DFT results

- wolframite-type MoNiO4, at 20 GPa: HSE06 unit-cell parameter a 4.435 angstrom, length of lattice vector b 5.506 angstrom, lattice constant c 4.728 angstrom, D_calc 6.290 g/cm^3, mean distance to the closest neighbouring atom 1.822 angstrom, shortest center-to-vertex distance in the Mo coordination polyhedron 1.756 angstrom
- CoRuTa [P63/mmc, No. 194]: HISS (remark: without LO-TO splitting) highest phonon wavenumber at q = 0 (without LO–TO splitting) 298 cm-1
- F3O3SeTl3 [R3, No. 146], cell parameters taken from Tl3TeO3F3: r2SCAN median of the optical transition energies 7.029 eV
- S5Sn3Te [P31m, No. 157]: rev-vdW-DF2 formation enthalpy -0.42 eV per atom
- CuHg3Mg2O6 [C2/m, No. 12]: PBEsol formation enthalpy -1.16 eV per atom
- F2Li2Pb2STe [P4mm, No. 99]: rev-vdW-DF2 median of the optical transition energies 4.395 eV, harmonic mean of the directional hole effective masses 0.464 m0
- Al2AsGaN2 [P3m1, No. 156], under biaxial strain of +0.75% in the (10-10) plane: PBEsol density of states N(E) averaged over approximately EF ± 0.4 eV 0.157 states/eV per atom, elastic strain energy 1.222 meV/atom, mean in-plane stress σ∥ (positive = tensile) 1.908 GPa
- ClINiO2Sr2 [I4mm, No. 107]: PET-OMat-S (machine-learned potential) (remark: doubtful: it relaxed to a cell whose proportions differ from the given one's by over 8%) Voigt–Reuss–Hill shear modulus 16.88 GPa, Young's modulus (Voigt–Reuss–Hill average) 42.79 GPa, elastic stiffness coefficient c11 103.0 GPa, elastic stiffness coefficient c12 47.87 GPa, elastic stiffness coefficient c13 12.39 GPa, elastic stiffness coefficient c33 21.11 GPa
- Cl2IKLi2 [I-42m, No. 121]: HSE06 theoretical bandgap 5.59 eV
- CrGeMn2S6 [R3, No. 146], uniaxial [0001] strain of +1.5%: HISS maximum atom-resolved spin moment 3.944 μB
- ordered SnSe0.5Te0.5 [Cm, No. 8], uniaxial [100] strain of -1%: r²SCAN+rVV10 unit-cell parameter a 11.85 angstrom, length of lattice vector b 4.326 angstrom, lattice constant c 4.649 angstrom, D_calc 6.187 g/cm^3, mean distance to the closest neighbouring atom 2.797 angstrom, shortest center-to-vertex distance in the Te coordination polyhedron 2.973 angstrom
- Se2SnTe2Ti [P3m1, No. 156], at 1.5 GPa: LDA theoretical bandgap 0.00 eV
- Ga4SiC4 [P63mc], +0.75% biaxial strain in the (0001) plane: HSE06 theoretical bandgap 1.70 eV
- FePd2Zr [I4/mmm, No. 139]: SevenNet-l3i5 (machine-learned potential) Voigt–Reuss–Hill shear modulus 50.00 GPa, Young's modulus (Voigt–Reuss–Hill average) 137.1 GPa, elastic stiffness coefficient c11 208.4 GPa, elastic stiffness coefficient c12 158.9 GPa, elastic stiffness coefficient c13 147.0 GPa, elastic stiffness coefficient c33 281.2 GPa
- TiSe [Pnma], -0.8% uniaxial strain along [001]: r2SCAN density of states N(E) averaged over approximately EF ± 0.2 eV 0.518 states/eV per atom, elastic strain energy 0.542 meV/atom, stress along the uniaxial loading direction (positive for tension) -1.077 GPa
- Sn5Ge2Si3 [R3m]: PBEsol formation enthalpy 0.11 eV per atom